Simulation summary

Calculations on electron transport in hexagonal NH4In(HPO3)2 (P6_3mc) with r²SCAN with spin–orbit coupling yield a thermopower at room temperature for a doping level of 1e+18 cm⁻³ of -463 uV/K, a thermopower at room temperature for a doping level of 1e+19 cm⁻³ of -270 uV/K, a thermopower at room temperature for a doping level of 1e+20 cm⁻³ of -109 uV/K and a thermopower at room temperature for a doping level of 1e+21 cm⁻³ of -26 uV/K. With HSE06 with spin–orbit coupling, we obtain for electrons in Ag3PSe4 (Pmn21) a thermopower at 600 K for a doping level of 1e+18 cm⁻³ of -375 uV/K, a thermopower at 600 K for a doping level of 1e+19 cm⁻³ of -189 uV/K and a thermopower at 600 K for a doping level of 1e+20 cm⁻³ of -76 uV/K.